Formula & Space group & Case & Theory & Surface energy [J/m²] \\
\hline
CdI2-type hafnium(IV) sulfide & - & (0001)-oriented surface & r2SCAN+rVV10 & 0.15 \\
tetragonal Ti$_2$Ge$_2$SbS & P4/nmm & (001)-oriented surface & r2SCAN meta-GGA & 0.67 \\
tetragonal ZrPS & P4/nmm & (001)-oriented surface & r2SCAN+rVV10 & 0.48 \\
trigonal Cu$_2$Al$_3$ & P$\bar{3}$m1 & (01$\bar{1}$2)-oriented surface & r2SCAN meta-GGA & 1.09 \\